Calculated properties

When AlH3(N(CH3)3) adsorbed on Ru(0001) precovered with 5.9 Cl per nm² (1.02 nm² cell) is calculated with rev-vdW-DF2 (remark: this method missed its lab check on clean surfaces; it may split as it lands), the change in adsorption energy relative to the clean surface (positive = weaker binding) is 0.68 eV. When a single H atom bound to the Rh(211) slab already carrying 1.7 C2H5C5H4 fragments per nm² (simulation cell of 1.78 nm² in the surface plane) is calculated with optB88-vdW//rev-vdW-DF2 (remark: the same calculation in rev-vdW-DF2 missed its lab check on clean surfaces; the clean surface's cell may differ in width), the change in adsorption energy relative to the clean surface (positive = weaker binding) is 0.07 eV. We ran RPBE//rev-vdW-DF2 on atomic O adsorbed on Mo(321) precovered with 2.4 (Cp) per nm² (1.67 nm² cell) (remark: the same calculation in rev-vdW-DF2 missed its lab check on clean surfaces; the layer has a lower arrangement that the search missed; the clean surface's cell may differ in width) and found that its change in adsorption energy relative to the clean surface (positive = weaker binding) is 0.23 eV. We ran RPBE//rev-vdW-DF2 on N2O adsorbed on Ir(111) precovered with 9.7 O per nm² (1.03 nm² cell) (remark: the same calculation in rev-vdW-DF2 missed its lab check on clean surfaces; the search may have missed a lower arrangement of the layer; it binds differently on the clean surface) and found that its change in adsorption energy relative to the clean surface (positive = weaker binding) is -0.14 eV.